DFT results

At the GAM level, a neutral tungsten vacancy defect (site 3 of 3) in Ta2NbW3C6 (Cm) (supercell of 24 atoms) shows a density of states within about 0.4 eV of the Fermi level of 0.483 states/eV per atom.
According to PBEsol, Hf2Zr5C7 (R-3m) has a density of states within about 0.4 eV of the Fermi level of 0.158 states/eV per atom.